Al2NP in Ima2 by revPBE+D3(BJ) -> theoretical Eg 0.00 eV
Ge3Sb4 in I-43d by PBEsol -> cell volume per atom 23.3 A^3/atom
SnO2 in P3221 by r²SCAN -> elastic constant C11 16.58 GPa, elastic constant C12 13.38 GPa, elastic constant C13 8.02 GPa, elastic constant C33 45.98 GPa, elastic constant C44 2.00 GPa
willemite-II Si3N4 by LDA -> effective mass of electrons 0.61 m_e; vs expt.: Si3N4 (amorphous): electron mass = 0.5 m_e (film, approximate value)